Calculated properties

1. hydroxylated α-cristobalite SiO2(101) (single silanols, 4.9 OH/nm²), surface O atom (bonded to H and Si, and to Al of the adsorbate; donating an H bond to O; 0.1 Å below the adsorbate-free surface's top heavy atom) beside the adsorbed product of the step O-SiMe3* + AlMe3 → O-AlMe2* + SiMe4 (earlier: SiMe3(NMe2) binds at O-H and loses NMe2 as HNMe2), θ = 0.61 nm⁻²: HSE06 ΔSCF on r2SCAN+rVV10 geometries (remark: its lab check passed, but had no case like this; the product may have lower forms) O 1s BE (vs. E_vac of the adsorbate-free surface, one-point calibration to experiment) 539.75 eV, ΔBE(O 1s) vs. the substrate peak 1.80 eV